First-principles data

the gas-phase dissociation Cd(OH)2 → Cd(OH) + OH | CCSD(T)//ωB97X-D3(BJ) (remark: not checked against measurements) | D_0: 3.53 eV
Hf$_{0.5}$Zr$_{0.5}$O$_{2}$ in the tetragonal P42/nmc phase, in-plane cell vectors of the polar phase's (011) plane scaled by -2% biaxial strain, own orientation of lowest energy, one special quasi-random Hf$_{16}$Zr$_{16}$O$_{64}$ cell | r2SCAN meta-GGA (remark: not checked against measurements; the tetragonal cell is distorted, and is tetragonal only on average) | smallest of the three pseudocubic lattice parameters: 5.130 Å | intermediate pseudocubic lattice constant: 5.130 Å | longest pseudocubic lattice constant: 5.161 Å
gaseous MoCl2Br3, name: tribromodichloromolybdenum | PBE0-D3(BJ)//ωB97X-D3(BJ) (remark: not checked against measurements; a ground state's spin is unsure) | adiabatic ionization energy (AIE): 8.89 eV
the gas-phase dissociative ionization e⁻ + n-C3F7OCH3 → CH3OCFCF2CF3 + F⁺ + 2 e⁻, parent molecule: heptafluoropropyl methyl ether | r2SCAN-D4//ωB97X-D3(BJ) | reaction threshold energy from thermochemistry at 0 K: 22.53 eV